First-principles data

a-HfO2 slab with 6.7 surface OH per nm², reaction [C2H5O]* + Hf(MeCp)2Me(OMe) → Me* + [C2H5O]Hf(MeCp)2(OMe) (Hf(MeCp)2Me(OMe) = methoxo(methyl)bis(methylcyclopentadienyl)hafnium) at a full inhibitor layer of ethanol (bound by EtOH + OH* → C2H5O* + H2O; 5.9 per nm²), less one molecule per cell,, 1.19 nm² supercell / ωB97M-V//r2SCAN+rVV10 (remark: not checked against measurements; one patch of a glass that a learned potential made) / reaction energy (from the separated reactants to the adsorbed products): -0.84 eV / reaction energy (from the separated reactants to the separated products): 0.36 eV
disordered RuO2 on Ru(0001) with an OH density of 3.8 nm⁻² (ruthenium native-oxide model), reaction O-H* + AlMe3 → O-AlMe2* + CH4 (AlMe3 = trimethylaluminium), 1.57 nm² supercell / r2SCAN+rVV10 (remark: one patch of a glass that a learned potential made; the reference surface relaxed to a lower form) / Bader charge of the reacting Al atom at the transition state: 2.44 e / Bader charge of the reacting C atom at the transition state: -0.64 e
pristine TiC(100), reaction Hf(NMe2)4 → C8H23HfN4* + H* (by C-H scission; Hf(NMe2)4 = tetrakis(dimethylamido)hafnium), 1.21 nm² supercell / optB88-vdW//r2SCAN+rVV10 (remark: r2SCAN+rVV10 missed its lab check on barriers) / activation barrier (from the adsorbed state): 1.18 eV / transition-state energy (relative to the separated reactants): -1.36 eV
pristine TiN(100), Mo(CO)6 adsorbed on a full inhibitor layer of isopropanol (bound by iPrOH → C3H7O* + ½ H2; 5.0 per nm²), cell footprint 1.78 nm², gas pressure set to 10 Pa / transition-state theory on rev-vdW-DF2//r2SCAN+rVV10 (remark: not checked against measurements; its electronic state is in doubt; with estimated vibrations) / log10 of the equilibrium fractional coverage by the intact molecule, ignoring reactions (250 °C): -10.2
amorphous InGaZnO4 with 6.9 OH per nm², bis(ethylcyclopentadienyl)ruthenium adsorbed on a full inhibitor layer of aniline (bound by aniline + OH* → C6H6N* + H2O; 4.3 per nm²), less one molecule per cell,, 1.16 nm² cell, gas at 10 Pa / transition-state theory on HSE06-D3(BJ)//r2SCAN+rVV10 (remark: not checked against measurements; crowded by its periodic images; one patch of a glass that a learned potential made; the slab has a lower form; with estimated vibrations) / log10 of the equilibrium fractional coverage by the intact molecule, ignoring reactions (250 °C): -6.0
w-CoO(0001) with a bridging OH density of 5.7 × 10¹⁴ cm⁻² (Co native oxide model), reaction Mo(cht)(CO)3 → C10H7MoO3* + H* (by C-H scission, and then H2O leaves to the gas, taking the surface's OH with it; Mo(cht)(CO)3 = tricarbonyl(cycloheptatriene)molybdenum), cell footprint 1.40 nm², gas pressure set to 10 Pa / transition-state theory on HSE06-D3(BJ)//r2SCAN+rVV10 (remark: r2SCAN+rVV10 missed its lab check on sticking probabilities; a lower path may exist; an upper limit; includes a rearrangement of the surface; the adsorbed molecule has a nearly broken bond) / log10 of the net rate per site in s⁻¹, ignoring competing reactions (150 °C): -5.2 / log10 of the net rate per site in s⁻¹, ignoring competing reactions (250 °C): -3.9 / log10 of the net rate per site in s⁻¹, ignoring competing reactions (350 °C): -3.5 / log10 of the net rate per site in s⁻¹, ignoring competing reactions (450 °C): -3.1
bare iridium(111), reaction Hf(NMe2)4 → Hf(NMe2)3* + NMe2* (Hf(NMe2)4 = tetrakis(dimethylamido)hafnium), 1.02 nm² supercell / optB88-vdW//r2SCAN+rVV10 (remark: r2SCAN+rVV10 missed its lab check on barriers; crowded by its periodic images; the saddle may be that of another motion) / activation barrier (from the adsorbed state): 0.79 eV / transition-state energy (relative to the separated reactants): -2.72 eV
H-covered Si0.5Ge0.5(100)-(2×1) in which both atoms of every dimer carry one H each, MoF6 adsorbed, cell footprint 1.22 nm², gas pressure set to 10 Pa / transition-state theory on HSE06-D3(BJ)//r2SCAN+rVV10 (remark: not checked against measurements; an electron probably moves on adsorption; its electronic state is in doubt; one random arrangement of the alloy) / log10 of the equilibrium fractional coverage by the intact molecule, ignoring reactions (250 °C): -5.9
a-Ta2O5 slab with 4.7 surface OH per nm², reaction O-H* + Ru(cymene)(chd) → O-Ru(cymene)(chd·H)* (Ru(cymene)(chd) = (1,3-cyclohexadiene)(p-cymene)ruthenium), cell footprint 1.27 nm², gas pressure set to 10 Pa / transition-state theory on ωB97M-V//r2SCAN+rVV10 (remark: r2SCAN+rVV10 missed its lab check on sticking probabilities; a lower path may exist; one patch of a glass that a learned potential made; other bonds change too; the slab has a lower form) / log10 of the reverse rate constant in s⁻¹ (250 °C): 9.0
hydroxylated (0001) surface of wurtzite ZnO with 5.6 bridging OH groups per nm², reaction C3H9OSi* + H* → C3H10OSi at a full inhibitor layer of (dimethylamino)trimethylsilane (bound by SiMe3(NMe2) + H* → SiC3H9* + C2H7N; 2.8 per nm²), 1.44 nm² supercell / rev-vdW-DF2//r2SCAN+rVV10 (remark: r2SCAN+rVV10 missed its lab check on layers' densities and losses; the polar slab has an unscreened field; the saddle may be that of another motion) / activation barrier: 1.36 eV
bare platinum(111), reaction HfCp(NMe2)3 → C11H22HfN3* + H* (by C-H scission; HfCp(NMe2)3 = (cyclopentadienyl)tris(dimethylamido)hafnium), 1.07 nm² supercell / rev-vdW-DF2//r2SCAN+rVV10 (remark: r2SCAN+rVV10 missed its lab check on barriers; its electronic state is in doubt) / activation barrier (from the adsorbed state): 0.84 eV / transition-state energy (relative to the separated reactants): -1.74 eV
(2×2)-O/Ru(0001) with 1/4 ML of O at hcp sites, HfCl4 adsorbed on a full inhibitor layer of aniline (bound by aniline → C6H6N* + ½ H2; 4.0 per nm²), less one molecule per cell,, 1.76 nm² supercell / rev-vdW-DF2//r2SCAN+rVV10 (remark: not checked against measurements) / molecular adsorption energy (negative if bound): -1.77 eV
bare cobalt(0001), reaction Ru(tmm)(CO)3 → Ru(tmm)(CO)3* (between the inhibitors; Ru(tmm)(CO)3 = tricarbonyl(trimethylenemethane)ruthenium) at a full inhibitor layer of trimethoxy(propyl)silane (bound by Si(nPr)(OMe)3 → SiC6H15O3* + ½ H2; 1.4 per nm²), cell footprint 1.47 nm², gas pressure set to 10 Pa / transition-state theory on rev-vdW-DF2//r2SCAN+rVV10 (remark: not checked against measurements; from a constrained structure, not a true saddle; the top may be a constrained point on the way into the layer; with estimated vibrations) / log10 of the net rate per site in s⁻¹, ignoring competing reactions (150 °C): -3.4 / log10 of the net rate per site in s⁻¹, ignoring competing reactions (250 °C): -2.9 / log10 of the net rate per site in s⁻¹, ignoring competing reactions (350 °C): -2.5
bare copper(111), reaction [C7H8N]* + Ru(EtCp)2 → EtCp* + [C7H8N]Ru(EtCp) (Ru(EtCp)2 = bis(ethylcyclopentadienyl)ruthenium) at a full inhibitor layer of p-toluidine (bound by toluidine → C7H8N* + ½ H2; 4.0 per nm²), 1.48 nm² supercell / optB88-vdW//r2SCAN+rVV10 (remark: not checked against measurements; a higher saddle may lie on the way; a surface atom is drawn up, over an unknown barrier; an inhibitor lifts off the surface, over an unknown barrier; from a constrained structure, not a true saddle; the products lie above the transition state) / transition-state energy (relative to the separated reactants): 3.08 eV
a-SiO2 slab with 4.1 surface OH per nm², reaction O-H* + NiCp2 → O-Ni(C5H5)* + CpH (NiCp2 = bis(cyclopentadienyl)nickel) at a full inhibitor layer of (dimethylamino)trimethylsilane (bound by SiMe3(NMe2) + H* → SiC3H9* + C2H7N; 2.8 per nm²), less one molecule per cell,, cell footprint 1.45 nm², gas pressure set to 10 Pa / transition-state theory on HSE06-D3(BJ)//r2SCAN+rVV10 (remark: not checked against measurements; one patch of a glass that a learned potential made; the slab has a lower form; with estimated vibrations) / log10 of the net rate per site in s⁻¹, ignoring competing reactions (150 °C): -8.3 / log10 of the net rate per site in s⁻¹, ignoring competing reactions (250 °C): -6.8 / log10 of the net rate per site in s⁻¹, ignoring competing reactions (350 °C): -5.8
bare tungsten(110), reaction Hf(MeCp)2Me(OMe) → Hf(MeCp)2(OMe)* + Me* (Hf(MeCp)2Me(OMe) = methoxo(methyl)bis(methylcyclopentadienyl)hafnium) at a full inhibitor layer of aniline (bound by aniline → C6H6N* + ½ H2; 2.7 per nm²), 1.48 nm² supercell / rev-vdW-DF2//r2SCAN+rVV10 (remark: not checked against measurements; a product has no bond to the surface, and might desorb) / reaction energy (from the separated reactants to the adsorbed products): 2.20 eV